Calculated properties

binary-encounter-Bethe (BEB) theory on G0W0 levels//ωB97X-D3(BJ) gives gaseous Se(SH) (name: (sulfanyl)selenium) (remark: not checked against measurements) a peak position of the electron-impact ionization cross section of 58 eV.
r2SCAN+rVV10 + transition-state theory with a kT/h prefactor predicts that normal La-O bond near the interface of a-La₂O₃ on a-SiO₂ (0.1 Å into the amorphous SiO2 from interface 1, total charge 0, reaction: La-O + H2O → La-OH + H-O) (remark: one path at one site in one model; the bonds that change differ from those named; an end point may not be fully relaxed; not checked against measurements) has a log₁₀ of the forward reaction rate (s⁻¹) including zero-point energy at 125 °C of -21.1, a log₁₀ of the forward reaction rate (s⁻¹) including zero-point energy at 400 °C of -7.0, a decadic logarithm of the ZPVE-corrected rate constant of the reverse reaction in s⁻¹ at 125 °C of 11.0 and a decadic logarithm of the ZPVE-corrected rate constant of the reverse reaction in s⁻¹ at 400 °C of 12.0.
rev-vdW-DF2 gives migration of the P atom from a deeper site toward the Si-terminated (10-12) surface of NbSi₂ (initial state: most stable subsurface site down to 2.15 Å, final state: most stable surface site, 1.0 P atoms nm⁻²) (remark: not checked against measurements; a host atom moved far off its site; metastable, as a structure with a displaced host atom lies over 1 eV lower; the saddle leads to a state with a displaced host atom) an overall barrier height excluding zero-point energy of 0.01 eV, a ZPE(TS) − ZPE(IS) of -0.01 eV and a rate prefactor ν at 300 °C of 4.2e+12 s⁻¹.
r2SCAN meta-GGA predicts that an O atom (bonded to 3 In and 1 Zn; 3.14 Å from the defect) at an O vacancy holding one H (charge -1; as H on metal; the missing O was bonded to 4 In; nearest metals In at 2.0 Å, In at 2.0 Å, In at 2.5 Å, In at 2.5 Å and Zn at 3.4 Å) in a-In–Ga–Zn–O with cation ratio In:Ga:Zn = 10:1:1 (remark: not checked against measurements; a learned potential made the glass; it may ionize in a larger cell; metals trap two of the electrons, and in HSE06 such forms are almost never as stable as charge +1; without the cell's charged background, about 0.2 eV higher per unit of positive charge; with the core hole its sign may differ) has an initial-state oxygen 1s core-electron binding energy minus its mean value in the film without defects of 0.43 eV and an initial-state contribution to the O 1s binding energy shift, referenced to the same atom with no defect present of -0.09 eV.
r2SCAN meta-GGA predicts that Be incorporated on the Ga sublattice in zinc-blende GaP (in the q = -1 charge state) (remark: such values missed their lab check, which had only other elements; one k-point can split like atoms by about 0.3 eV) has an initial-state E_B(defective) − E_B(pristine) for P 2p, averaged over 4 atoms 2.2 Å from the defect center of -0.61 eV and an initial-state E_B(defective) − E_B(pristine) for Ga 2p, averaged over 12 atoms 3.8 Å from the defect center of -0.32 eV.
HSE06 hybrid DFT gives Al incorporated on the Si sublattice paired with Al incorporated on the Si sublattice in 3C-SiC [F-43m] (most stable configuration of each charge state) (remark: not checked against measurements) a relaxation volume of the defect with charge -1, electron chemical potential at the VBM of 7.5 Å3, a defect relaxation volume in charge state -1 at E_F = E_CBM of 7.9 Å3, a minimum dE_f/dε over defect orientations for biaxial tensile strain in the (001) plane, q = -1, E_F at the VBM of -171 meV/%, an upper bound over defect orientations of the formation energy change per unit tensile biaxial strain in the (001) plane, charge -1, Fermi level at VBM of -89 meV/%, a dE_f/dε for uniaxial stress ∥ [110] (ε > 0 in tension, q = -1, E_F = E_VBM, min. over orientations) of -95 meV/% and a maximum strain derivative of the defect formation energy over orientations, uniaxial tension along [110], charge state -1, Fermi level at the VBM of 1 meV/%.
optB88-vdW//rev-vdW-DF2 gives Rh(C2H4)2(acac) adsorbed on Rh(100) (acac: acetylacetonate) (remark: the same calculation in rev-vdW-DF2 missed its lab check on binding energies) a ΔG_ads (harmonic approximation, 200 °C, 10 Pa) of -1.48 eV, a ΔG_ads (harmonic approximation, 300 °C, 10 Pa) of -1.16 eV and a ΔG_ads (harmonic approximation, 400 °C, 10 Pa) of -0.83 eV.
HSE06 ΔSCF on r2SCAN geometries gives an O atom (of a hydroxyl; neighbours Zn at 1.94 Å (which has 4 O), Zn at 2.04 Å (4 O), Zn at 2.14 Å (4 O); H at 0.971 Å; 0.97 Å from the defect) at an O vacancy holding two H (charge +2; as one H on metal and a hydroxyl; the missing O was bonded to 1 Ga and 3 Zn; nearest metals Ga at 1.7 Å, Zn at 2.1 Å, Zn at 2.3 Å, Zn at 2.9 Å and Ga at 3.4 Å) in amorphous oxide of Ga and Zn in the atomic ratio 1:2 (remark: a learned potential made the glass; without the cell's charged background, about 0.2 eV higher per unit of positive charge) an O 1s BE shift vs. mean O BE of the defect-free film of 2.15 eV.
DFT (PBEsol) gives the band of the Hf-N stretch of N bonded to two C and Hf (mixed with the skeletal bend at N bonded to two C and Hf; N-C stretch of CH2 bonded to C and N; the lower in wavenumber of 2 such; 2 modes per cell) at the reacting site before the step O-H* + O-Hf(NEtMe)3* → (O)2Hf(NEtMe)2* + HNEtMe (earlier: Hf(NEtMe)4 binds at O-H and loses NEtMe as HNEtMe) on amorphous SiO2 with 4.1 OH per nm² (1.5 nm² cell) (remark: not checked against measurements; one small patch, and a learned potential made the glass) a per-cell infrared absorption intensity for light polarized normal to the surface of 2.9 km/mol.
r2SCAN+rVV10 gives a short-circuited metal-insulator-metal stack (metal: Pt(111), insulator: wurtzite Al₀.₆₇Sc₀.₃₃N(0001)) (8 cation planes thick, ordered alloy with zigzag chains of the rarer cation, fcc Pt strained to fit the film, abrupt single-domain model, with Ga in place of all the outermost cations at its top interface, polarized away from the top interface, planes counted from the interface that the polarization points away from) (remark: not checked against measurements) a polar cation–anion offset (out of plane, cation plane no. 7) of 0.52 angstrom and a polar cation–anion offset (out of plane, cation plane no. 8) of 0.57 angstrom.
HSE06 hybrid DFT predicts that Hg incorporated on the Ga sublattice in monoclinic Ga₂O₃ (q = 0, S = 1/2, 6-fold coordinated Ga site with a mean O–Ga distance of 2.00 Å, approximate C1 symmetry) has a total spin population on the Ga atoms of 0.00 electrons, a total spin population on the Hg atoms of 0.26 electrons and a total spin population on the O atoms of 0.74 electrons.
HSE06 ΔSCF on r2SCAN geometries predicts that a Ga atom (with a share of the trapped electrons; neighbours O at 1.83, 1.92 and 1.94 Å; nearest metal Zn at 2.35 Å; 3.32 Å from the defect) at interstitial H (charge -1; as a hydroxyl; nearest metals Zn at 2.5 Å, Ga at 2.6 Å, Ga at 2.6 Å, Zn at 2.7 Å and Zn at 2.9 Å) in amorphous oxide of Ga and Zn in the atomic ratio 1:1 (remark: not checked against measurements; a learned potential made the glass; metals trap two of the electrons; without the cell's charged background, about 0.2 eV higher per unit of positive charge) has a Ga 2p BE shift vs. mean Ga BE of the defect-free film of -0.97 eV.